Task: estimate the DFT-HSE06 result for BaV(PO4)2 in C2/m.
Answer: calculated E_g^dir 3.15 eV

Task: estimate the DFT-HSE06 result for KLiBaCl₄ in P2₁/m.
Answer: calculated E_g^dir 6.40 eV and calculated E_g (with SOC) 6.39 eV

Task: estimate the DFT-HSE06 result for Mo₃N₂Cl₁₁ in Pca2₁.
Answer: calculated E_g^dir 1.47 eV

Task: estimate the DFT-HSE06 result for Fr₂Pu₂O₇ in C2/m.
Answer: calculated E_g^dir 2.32 eV

Task: estimate the r2SCAN+rVV10 result for C10H7N3O in P-1.
Answer: calculated E_g^dir 2.67 eV

Task: estimate the DFT-HSE06 result for Al₂Se₅ in I4/m.
Answer: calculated E_g^dir 2.53 eV and calculated E_g (with SOC) 2.30 eV

Task: estimate the DFT-r2SCAN result for HfIrZnAl in F-43m.
Answer: calculated E_g^dir 0.90 eV and calculated E_g (with SOC) 0.15 eV

Task: estimate the DFT-HSE06 result for C₁₈H₂₈Cl₄N₄O₁₀S₂Zn in P-1.
Answer: calculated E_g^dir 4.42 eV and calculated E_g (with SOC) 4.42 eV

Task: estimate the DFT-HSE06 result for Ca₃HoSb₃ in Cc (remark: 4f levels left out).
Answer: calculated E_g^dir 1.27 eV, calculated E_g (with SOC) 0.79 eV and calculated smallest same-k valence-to-conduction gap with SOC 1.07 eV

Q: What does DFT-HSE06 give for KTlSr₂Br₆ in R3?
A: The calculated E_g^dir is 5.04 eV, the calculated E_g (with SOC) is 4.76 eV and the calculated smallest same-k valence-to-conduction gap with SOC is 4.76 eV.

Q: What does r2SCAN+rVV10 give for AmCl₄ in P-1?
A: The calculated E_g^dir is 0.41 eV and the calculated E_g (with SOC) is 0.19 eV.

Q: What does DFT-HSE06 give for Cs₂Pt₃US₆ in Fmmm?
A: The calculated E_g^dir is 2.18 eV.

Q: What does DFT-HSE06 give for Na₂HfSi₄O₁₁ in C2/c?
A: The calculated E_g^dir is 6.54 eV, the calculated E_g (with SOC) is 6.45 eV and the calculated smallest same-k valence-to-conduction gap with SOC is 6.54 eV.

Q: What does DFT-HSE06 give for Sr2EuSbO6 in R-3?
A: The calculated E_g^dir is 3.80 eV.

Task: estimate the DFT-HSE06 result for Bi₂NiTiO₆ in R3.
Answer: calculated E_g^dir 3.76 eV and calculated E_g (with SOC) 3.47 eV

Q: What does DFT-HSE06 give for BaSr₃Pd₂O₄F₄ in P4mm?
A: The calculated E_g^dir is 1.85 eV.